{"formula": "chalcopyrite silver gallium ditelluride", "case": "bands: hse06, direction: fastest, kelvin: 300, field: 20, length: 50, screening: 0.025", "xc": "ensemble Monte Carlo (on r2SCAN's valleys corrected by HSE06, with an input set by hand)", "remark": "with an input chosen by hand", "average electron velocity over the first 50 nm at 20 kV/cm [10⁷ cm/s]": 1.87, "longitudinal electron mobility (∥ E, Monte Carlo) [cm²/Vs]": 2500}